Crystal  Symmetry  System  Functional  Remark  Result
Sb4SeS  P-3m1  on the lattice of Bi4SeS  DFT-HSE06  -  theoretical band gap 0.0 eV
C5N4  R3c  +4.5% shear strain between [1-100] and [11-20]  r2SCAN+D3(BJ)  doubtful  mean electron mass 2.07 electron masses
O  I4/mmm  at 2 GPa  optB88-vdW  -  density of states within about 0.2 eV of the Fermi level 0.405 states/eV per atom; mean Fermi velocity 5.366 10⁵ m/s
Sn6Ru5Co  C2/m  -  AM05  -  density of states within about 0.4 eV of the Fermi level 1.088 states/eV per atom; spin polarisation near the Fermi level -25.33 %; largest spin moment on one atom 1.396 μB
Mn6SSe4Te  P3m1  -  DFT (LDA)  -  density of states within about 0.4 eV of the Fermi level 0.752 states/eV per atom; spin polarisation near the Fermi level -69.10 %; largest spin moment on one atom 4.634 μB
Sn4PbSe5  C2/m  -1.2% biaxial strain in the (001) plane  rSCAN  -  theoretical band gap 0.0 eV
Ni5MoTaW  Cm  -  DFT-r2SCAN  -  volume 13 Å³ per atom
Cd2RbCsSbAs  Amm2  -  PET-OMAD-S (machine-learned potential)  -  volume 32 Å³ per atom